{"formula": "sodium lutetium sulfide (NaLuS2)", "sg": "R-3m, No. 166", "case": "(11-20) surface, 7.6 Å film", "xc": "LDA", "electron affinity [eV]": 2.91}
{"formula": "TiWTaC3", "sg": "Pm, No. 6", "case": "neutral vacant Ta site (VTa) (site 1 of 2), 24-atom cell", "xc": "PBEsol", "density of states within about 0.4 eV of the Fermi level [states/eV per atom]": 0.329}
{"formula": "aluminum sulfide (Al2S3)", "sg": "R-3c, No. 167", "case": "(10-11) surface, 5.0 Å film", "xc": "PBE", "surface energy [J/m²]": 0.39}
{"formula": "TiCrN2 (110)", "sg": "P4/mmm, No. 123", "case": "4.2 Å film", "xc": "PBE", "surface energy [J/m²]": 1.16}